Calculated properties

crystal  method  remark  log10(k_1/s⁻¹), forward step, T = 200 °C  log10(k_1/s⁻¹), forward step, T = 300 °C  log10(k_1/s⁻¹), forward step, T = 400 °C  base-10 logarithm of the per-site reverse rate constant in s⁻¹ at 300 °C and unit coverages  log10 of the reaction probability per gas-surface collision at 300 °C
the reaction SiI3CH2CHCH2* → CH2CHCH2* + SiI3* on Co/Si-terminated CoSi(100)  harmonic transition-state theory on r2SCAN+rVV10//rev-vdW-DF2  the same calculation in rev-vdW-DF2 missed its lab check on barriers; a lower path, on which other bonds change too, may exist; the slab's lower magnetic state isn't used  0.3  2.7  4.3  -8.8  0.0